compound, space group, system, theory, remark, result
Cu substituting for Si at the coincidence interface of Si-terminated CoSi2(111) with Si-terminated 3C-SiC(111), -, "one solute atom per 1.10 nm², matched at 9:13 surface cells, rotated by 13.9°, SiC strained by 1.5% and 1.5%", DFT (PBEsol), "not checked against measurements; an idealized interface, with no sites tried inside the SiC", "E_seg at the most stable segregation site, relative to a substitutional site in bulk CoSi2 (negative if bound) -0.38 eV"
amorphous gallium-zinc oxide (1:1 Ga:Zn), -, "Zn atom (bonded to 4 O; 3.61 Å from the defect) at an O vacancy (charge 0; the missing O was bonded to 3 Ga; nearest metals Ga at 1.5 Å, Ga at 1.9 Å, Ga at 2.1 Å, Zn at 3.2 Å and Zn at 3.6 Å)", DFT (r2SCAN), not checked against measurements; a learned potential made the glass; includes a lasting rearrangement of the glass; with the core hole its sign may differ, "Zn 1s binding energy shift in the initial-state approximation, relative to the Zn mean in the pristine film -0.05 eV; Zn 1s binding energy shift in the initial-state approximation, relative to the same atom without the defect -0.04 eV"
amorphous indium-zinc oxide (1:5 In:Zn), -, "O atom (bonded to 1 In and 3 Zn; 3.03 Å from the defect) at interstitial H (charge -1; as H on metal; nearest metals Zn at 1.7 Å, Zn at 1.7 Å, Zn at 2.6 Å, In at 2.6 Å and In at 3.3 Å)", DFT (r2SCAN), "not checked against measurements; a learned potential made the glass; usually not the lowest form at this charge; without the cell's charged background, about 0.2 eV higher per unit of positive charge; with the core hole its sign may differ", "O 1s binding energy shift in the initial-state approximation, relative to the O mean in the pristine film -0.26 eV; O 1s binding energy shift in the initial-state approximation, relative to the same atom without the defect 0.09 eV"
gaseous GaMe2(OSiH3), -, name: dimethyl(siloxo)gallium, binary-encounter-Bethe (BEB) theory on G0W0 levels//ωB97X-D3(BJ), not checked against measurements, "σ_ion (total, electron impact, 100 eV) 14.9 Å²; σ_ion (total, electron impact, 200 eV) 12.0 Å²; σ_ion (total, electron impact, 500 eV) 7.28 Å²; σ_ion (total, electron impact, 1000 eV) 4.51 Å²"
bare wurtzite ZnO(10-10), -, "ligand transfer O* + TaF5 → O-TaF4* + F*, which hands F to a top Zn atom (originally bonded to 3 O), 1.34 nm² cell", RPBE//r²SCAN+rVV10, not checked against measurements; a higher saddle may lie on the way; the saddle may be that of another motion, Ea from the adsorbed state 0.66 eV; transition state energy with respect to the separated reactants -0.53 eV; reverse barrier 0.00 eV
ZrB2, P6/mmm, Zn substitutional on B, optB86b-vdW on r²SCAN geometries, not checked against measurements; may not be converged with the cell's size, dissolution energy of Zn with elemental bulk Zn and B as reference states 2.90 eV
amorphous In-Ga-Zn oxide (In:Ga:Zn = 3:2:1), -, "Ga atom (bonded to 4 O; 3.31 Å from the defect) at an O vacancy holding one H (charge +1; as H on metal; the missing O was bonded to 2 In, 1 Ga and 1 Zn; nearest metals Ga at 1.9 Å, Zn at 2.1 Å, In at 2.3 Å, In at 2.7 Å and In at 3.2 Å)", HSE06 on r²SCAN geometries, "such values missed their lab check; a learned potential made the glass; the sign means little, as η is near 1", gallium-71 quadrupolar coupling C_Q 19.5 MHz
gas-phase protolysis Ti(CH3)2Cp2 + HCOOH → Ti(HCOO)(CH3)2Cp + CpH, -, -, PW6B95-D3(BJ)//ωB97X-D3(BJ), "the same calculation in ωB97M-V missed its lab check on activation energies; part of the path wasn't followed, so the barrier may be higher", activation enthalpy at 298 K relative to the separated reactants on the singlet surface 103.2 kJ mol⁻¹
GaN, -, "vacancy-Mn pair (Vac_Ga–Mn_Ga), charge +2, spin 5/2, about Cs symmetry, nucleus: Ga with 4 N at 1.92 to 2.00 Å, 3.17 Å from the atom with the most spin, mean of 2 alike", hybrid DFT (HSE06), a state with opposed spins is lower; the ground state is unsure; the isotropic part lacks core polarization, Fermi contact term for ⁶⁹Ga 14.3 MHz; dipolar hyperfine coupling T(⁶⁹Ga) (A∥ = A_iso + 2T) 0.74 MHz
amorphous phase of TiSi2O6, -, "reaction Si-O + NH3 → Si-NH2 + H-O of one molecule with one Si-O bond, at one 1.64 Å bond picked for a low transition state, with the attacked Si bonded to 4 O, and the leaving O to 1 Si and 1 Ti at an angle of 140° to the bond, before the molecule comes", r²SCAN+rVV10, a learned potential made the glass, Bader atomic charge Q of the attacked silicon centre 3.25 e; AIM charge on the departing oxygen atom -1.39 e
hydroxylated m-HfO2(001) at a bridging OH coverage of 7.6 nm⁻², -, "surface Hf atom (bonded to 6 O, and to N of the adsorbate; 0.9 Å below the adsorbate-free surface's top heavy atom) beside the adsorbed product of the step O-H* + O-Hf(NMe2)3* → (O)2Hf(NMe2)2* + HNMe2 (earlier: Hf(NMe2)4 binds at O-H and loses NMe2 as HNMe2), adsorbed at a surface density of 0.95 × 10¹⁴ per cm²", HSE06 ΔSCF on r²SCAN+rVV10 geometries, "its lab check passed, but had no case like this; its calibration, in a metal, may not carry over; the product may have lower forms; less sure for a transition metal in a compound", "Hf 4f7/2 BE (vs. E_vac of the adsorbate-free surface, one-point calibration to experiment) 21.35 eV"
hexagonal La2O3, -, "Ti substitutional on La, charge +2, spin 1/2, about Cs symmetry, nucleus: O with 5 La at 2.67 to 2.81 Å and 4 O at 2.96 to 2.97 Å, with the most spin", hybrid DFT (HSE06), -, ¹⁷O Fermi contact term -40.2 MHz; ¹⁷O anisotropic hfi parameter (A∥ − a)/2 -126 MHz; CQ(¹⁷O) -16.0 MHz; nuclear quadrupole coupling asymmetry η 0.00; atomic spin population (Voronoi partitioning) 0.890 electrons; atomic s spin population ρs (PAW sphere) 0.012 electrons
the reaction AlH(CH3)Cl* → AlHCl* + CH3* on Al/Cu-terminated θ-CuAl2(101), -, -, r²SCAN+rVV10//rev-vdW-DF2, the same calculation in rev-vdW-DF2 missed its lab check, "ETS − EIS, with the adsorbed reactant as initial state 0.38 eV; apparent activation energy relative to the gas-phase reactant -1.26 eV"
interstitial H near the interface of HfO2 on Si(001), -, "0.8 Å into the amorphous HfO2 from interface 2, the lower (001) face of Si against HfO2, bonded to 1 O at charge +1, bonded to 2 Hf at charge -1", TASK, one site in one model; one charge is only metastable; its rebonding leaves an atom further out short of a bond; the same calculation in HSE06 missed its lab check, (+1/0) charge transition level above the Si VBM 1.80 eV
V2N, P-31m, "Pt in solid solution, rich limits from the elemental reference phases or the onset of spontaneous vacancy formation, neglecting secondary compound phases", RPBE on r²SCAN geometries, not checked against measurements, "activation energy for interstitial diffusion at equilibrium under V-rich conditions, referenced to the most stable site 4.12 eV; activation energy for interstitial diffusion at equilibrium under N-rich conditions, referenced to the most stable site 5.39 eV"
protonolysis reaction Hf(OH)2F2(g) + H2O(g) → Hf(OH)3F(g) + HF(g), -, -, PBE0-D3(BJ)//ωB97X-D3(BJ), the same calculation in ωB97M-V missed its lab check on transition metals' reaction enthalpies, enthalpy of reaction at 298 K 51.1 kJ mol⁻¹